According to r2SCAN meta-GGA, Zr10Pb3B16 (P-6m2, hexagonal) has a calculated VBM–CBM gap of 0.00 eV.
At the HSE06 hybrid DFT level, ReSb5O12(SO4)4 (R3) shows a calculated VBM–CBM gap of 2.90 eV.
According to HSE06 hybrid DFT, Mg9Ge2S8 (R3m, rhombohedral) has a calculated VBM–CBM gap of 1.18 eV.
According to HSE06 hybrid DFT, Zn7Ge(SH)12F4 (C2) has a calculated VBM–CBM gap of 4.62 eV.
At the HSE06 hybrid DFT level, AlSiCN (Pmm2, orthorhombic) shows a calculated VBM–CBM gap of 2.28 eV.
According to DD-r2SCANH with spin-orbit coupling, Na3Ba2Th3F18 (Cm) has a calculated VBM–CBM gap of 3.73 eV.
According to HSE06 hybrid DFT, SrY2Ge4O12 (P4/nbm, tetragonal) has a calculated VBM–CBM gap of 5.24 eV.
According to DD-r2SCANH with spin-orbit coupling, pyrochlore indium germanate has a calculated VBM–CBM gap of 4.08 eV. When In2Ge2O7 (C2/m) is measured, the band gap is 4.43 eV.